Computed values

1. RuAl(110) (clean surface), surface Ru atom (bonded to 6 Al and 4 Ru, and to C and O of the adsorbate; 0.1 Å above the adsorbate-free surface's top heavy atom; one of 3 alike) beside intact adsorbed tricarbonyl(2,3-dimethylbutadiene)ruthenium, coverage 1.00 per nm²: PBEsol ΔSCF on r2SCAN+rVV10 geometries (remark: its lab check passed, but had no case like this; at best metastable, as a reacted form is lower) core-level Ru 3d5/2 binding-energy shift (relative to the substrate's own line) 0.26 eV